{"formula": "Cd₃STe₂(100)", "sg": "Imm2", "case": "thickness t = 11.1 Å", "xc": "HISS+SOC", "remark": "doubtful: it includes the strain energy of another functional's geometry", "specific surface energy [J/m2]": 0.3}
{"formula": "Mg₅In₆Ga(001)", "sg": "Immm", "case": "thickness t = 20.2 Å", "xc": "MACE-MPA-0 (machine-learned potential)", "specific surface energy [J/m2]": 0.5}
{"formula": "Ba₄SbS₂(010)", "sg": "Cmcm", "case": "thickness t = 14.6 Å", "xc": "r2SCAN", "specific surface energy [J/m2]": 0.5}
{"formula": "Pt4Sn", "sg": "I4/m", "case": "(101) surface, 10.2 Å film", "xc": "PBEsol", "specific surface energy [J/m2]": 1.7}
{"formula": "CdZn₂S₃(10-10)", "sg": "P31m", "case": "thickness t = 11.7 Å", "xc": "HSE06", "specific surface energy [J/m2]": 0.4}
{"formula": "TiRuRhAl(110)", "sg": "F-43m", "case": "thickness t = 6.4 Å", "xc": "optB88-vdW", "remark": "doubtful: it includes the strain energy of another functional's geometry", "specific surface energy [J/m2]": 2.5}
{"formula": "CsK₂Au₂(100)", "sg": "Cmc2₁", "case": "thickness t = 7.7 Å", "xc": "PBEsol", "specific surface energy [J/m2]": 0.2}
{"formula": "Al₂PN(010)", "sg": "Cm", "case": "thickness t = 5.2 Å", "xc": "PBEsol", "specific surface energy [J/m2]": 1.3}
{"formula": "Y₂SbTe(110)", "sg": "P4/mmm", "case": "thickness t = 9.2 Å", "xc": "HISS+SOC", "remark": "doubtful: it includes the strain energy of another functional's geometry", "specific surface energy [J/m2]": 0.5}
{"formula": "HfZr₂Ru₃(10-10)", "sg": "P-3m1", "case": "thickness t = 3.9 Å", "xc": "HISS", "remark": "doubtful: it includes the strain energy of another functional's geometry", "specific surface energy [J/m2]": 2.9}
{"formula": "Y₂PdGe₂(100)", "sg": "P4/mbm", "case": "thickness t = 10.1 Å", "xc": "PBEsol", "specific surface energy [J/m2]": 1.4}
{"formula": "InAl2PSb2", "sg": "P3m1", "case": "(11-20) surface, 6.4 Å film", "xc": "HSE06", "specific surface energy [J/m2]": 0.5}
{"formula": "YCu₄Zn₂(101)", "sg": "I4/mmm", "case": "thickness t = 11.6 Å", "xc": "PET-MAD-S 1.6 (machine-learned potential)", "specific surface energy [J/m2]": 1.6}
{"formula": "aluminum monoxycarbide(110)", "sg": "I-42d", "case": "thickness t = 7.8 Å", "xc": "rVV10", "remark": "doubtful: it includes the strain energy of another functional's geometry", "specific surface energy [J/m2]": 2.1}
{"formula": "Hf₄CN(010)", "sg": "Cmmm", "case": "thickness t = 7.5 Å", "xc": "r2SCAN", "specific surface energy [J/m2]": 2.3}
{"formula": "AuAgCuIn₃(110)", "sg": "C2/m", "case": "thickness t = 4.7 Å", "xc": "PBEsol", "specific surface energy [J/m2]": 0.7}
{"formula": "Pd₄AgO₈(110)", "sg": "C2/m", "case": "thickness t = 10.4 Å", "xc": "r2SCAN", "specific surface energy [J/m2]": 1.0}
{"formula": "Nb₄NiP(101)", "sg": "P4/mcc", "case": "thickness t = 5.8 Å", "xc": "HISS", "remark": "doubtful: it includes the strain energy of another functional's geometry", "specific surface energy [J/m2]": 2.6}
{"formula": "PbSnSe₂(101)", "sg": "P4/nmm", "case": "thickness t = 8.0 Å", "xc": "rVV10", "remark": "doubtful: it includes the strain energy of another functional's geometry", "specific surface energy [J/m2]": 0.5}
{"formula": "Mg₃Zn₂Sn(110)", "sg": "P4/mmm", "case": "thickness t = 4.7 Å", "xc": "r2SCAN", "specific surface energy [J/m2]": 0.6}
{"formula": "ZrPt₄Pd(010)", "sg": "Cmcm", "case": "thickness t = 11.9 Å", "xc": "EAM (force field)", "specific surface energy [J/m2]": 1.8}
{"formula": "Hf₃RhPd₂Al₃(10-10)", "sg": "P-62m", "case": "thickness t = 12.4 Å", "xc": "mBEEF", "remark": "doubtful: it includes the strain energy of another functional's geometry", "specific surface energy [J/m2]": 2.0}
{"formula": "MgIn2As2", "sg": "P63/mmc", "case": "(11-20) surface, 8.1 Å film", "xc": "r2SCAN", "specific surface energy [J/m2]": 0.6}
{"formula": "SrPd2Ga", "sg": "P63/mmc", "case": "(10-10) surface, 3.8 Å film", "xc": "SevenNet-l3i5 (machine-learned potential)", "specific surface energy [J/m2]": 1.0}